Compound; Functional; Remark; Result
WRh3/gallium phosphide (100) Schottky junction; r2SCAN; -; interfacial energy per unit area (γ_int) 0.56 J/m^2
P63/mmc La(0001) on P-62m Pd2Si(0001); r2SCAN+rVV10; -; "work of interfacial separation 3.14 J/m^2; minimum atom–atom distance between film and substrate 2.99 Å; work function of the film minus that of the substrate -1.15 eV"
titanium monoboride (001) (Pnma) deposited on rubidium azide (001) (I4/mcm); r2SCAN+rVV10; this method failed a lab check: work of separation; work of interfacial separation 2.94 J/m^2
I4122 CdAs2(110) on Cmcm InBr(010); r2SCAN+rVV10; -; "work of interfacial separation 0.69 J/m^2; minimum atom–atom distance between film and substrate 2.76 Å; interface dipole barrier -0.03 eV"